PBEsol gives a neutral N vacancy (site 1 of 8) in ZrGe2Si3N8 (Pm) (42-atom cell) a net μ_spin per cell of 1 μ_B and a highest spin moment of any atom of 0.101 μ_B. r2SCAN gives a neutral nitrogen vacancy defect (Vac_N) (site 3 of 4) in ordered Ta0.375Nb0.625N (Pm, monoclinic) (32-atom supercell) an average DOS within approximately ±0.4 eV of the Fermi level of 0.231 states/eV per atom. PBE gives Hf2Zr2NbN5 (R3m, rhombohedral) an average DOS within approximately ±0.4 eV of the Fermi level of 0.336 states/eV per atom. PBE gives a neutral sulfur vacancy defect (Vac_S) (next to 6 W) in ZrWCS (P-6m2, hexagonal) (32-atom host supercell, chemical potentials taken from the elemental phases) (remark: doubtful: it includes the strain energy of another functional's geometry) a defect formation enthalpy ΔHf of 1.04 eV. HSE06 gives the (110) surface of AgGaTe2 (I-42d) (11.1 Å film) a theoretical band gap Eg of 2.03 eV. Experiment gives bulk AgGaTe2 (chalcopyrite, I-42d) a band gap of 1.32 eV (300 K). WC gives a (10-11)-oriented surface of epsilon-In2S3 (5.5 Å slab) a theoretical band gap Eg of 1.30 eV. Experimentally, bulk In2S3 (I41/amd) has a band gap of 1.96 eV. PBE+D3 gives nitrogen-site carbon (C_N) in Li3N (P6/mmm, hexagonal) (+1% biaxial strain in the (0001) plane, 1/8 doping) (remark: doubtful: it includes the strain energy of another functional's geometry) a substitutional energy of 3.85 eV. PET-OMat-S (machine-learned potential) predicts that WGe2 (I4/mmm, tetragonal) has a cell volume per atom of 15.4 Å³/atom. PBEsol predicts that a (0001)-oriented surface of PtAu2Cu9 (P-3m1, trigonal) (12.8 Å slab) has a mean nearest-neighbour distance of 2.575 angstrom, a film thickness t from the outermost nuclear positions of 10.79 angstrom and a closest atom–atom distance of 2.553 angstrom. LDA predicts that a (100)-oriented surface of PtNi2 (I4/mmm, tetragonal) (6.6 Å slab) (remark: doubtful: the cell's symmetry or starting geometry may have kept it from a lower structure) has a surface energy σ of 2.66 J m-2. revTPSS gives the (11-20) surface of Al4P2AsSb (R3m) (6.1 Å film) (remark: doubtful: it includes the strain energy of another functional's geometry) a surface energy σ of 0.74 J m-2. PBEsol gives a neutral magnesium vacancy defect (Vac_Mg) in MgIn2 (C2/m, monoclinic) (supercell of 27 atoms, under indium-rich conditions) a defect formation enthalpy ΔHf of 0.53 eV.